First-principles data

With BLYP, we obtain for Cr2SiO4 (Fddd, no. 70) a Cr spin magnetic moment ms of 2.60 μB.
Calculations on 1T-CrTe2 (P-3m1) with r²SCANh yield a Cr spin magnetic moment ms of 3.22 μB.